DFT results

DFT-HSE06 run on Zr6TaSbO17 (space group Ima2) finished: calculated smallest direct band-gap energy E_g,dir = 4.31 eV
DFT-HSE06 run on NaBa3Nd3Si6O20 (space group Ama2) (remark: 4f levels left out) finished: calculated smallest direct band-gap energy E_g,dir = 6.40 eV
DFT-HSE06 run on GaS (space group Pnnm) finished: calculated smallest direct band-gap energy E_g,dir = 2.94 eV, calculated E_g (with SOC) = 2.67 eV [observed: GaS (hexagonal layered, P63/mmc): smallest direct gap = 3.1 eV; GaS (β): band gap = 2.5 eV (indirect)]
DFT-HSE06 run on 4H-AlN (space group P63mc) finished: calculated smallest direct band-gap energy E_g,dir = 5.59 eV, calculated density = 3.28 g cm⁻³, ΔE vs. competing phases = 14 meV per atom [observed: AlN (4H, P63mc): band gap = 5.9 eV (film, 298 K, approximate value, epitaxial layer on 4H-SiC, reflectance spectra); AlN (wurtzite, P63mc): density = 3.2 g/cm³ (technical-grade ceramic, approximate guide value)]